Simulation summary

A vacancy of O in cubic Y2O3 (Ia-3) (charge +1, spin 1/2, about C1 symmetry, nucleus: Y with 5 O at 2.21 to 2.31 Å, with the most spin) was studied in r²SCAN on HSE06 geometries (remark: hardly checked against measurements for such a metal; the orbital term is left out, and may be large; the isotropic part lacks core polarization), where its ⁸⁹Y isotropic hyperfine coupling constant equals -64.9 MHz and its ⁸⁹Y uniaxial hyperfine constant (A∥ − a_iso)/2 equals -7.03 MHz.